1. rhombohedral Fe₂Sb₃ (R-3c, #167): v2-sregTM net magnetization 0.31 μ_B/atom
2. hexagonal InZnNi₆ (P-6m2, #187): AM05 net magnetization 0.22 μ_B/atom